First-principles data

Within optB86b-vdW on r2SCAN geometries, diffusion of interstitial Mn in cubic ZrC (zirconium carbide) in Fm-3m, #225 is found to have a Mn magnetic moment at the saddle point of 0 μB.
Mn on Re's site at the I2 stacking fault on (0001) in Re in P63/mmc was studied in r2SCAN, where its m_Mn at the fault-plane nearest site equals 2.85 μB and its μ(Mn) far from the fault equals 2.91 μB.